{"formula": "trimolybdenum silicide", "sg": "Pm-3n", "case": "interstitial C diffusion", "xc": "RPBE on rescaled r2SCAN geometries", "remark": "not checked against measurements", "migration barrier for 3D diffusion without ZPE correction [eV]": 0.30, "migration energy Em for three-dimensional diffusion including r2SCAN ZPE [eV]": 0.27}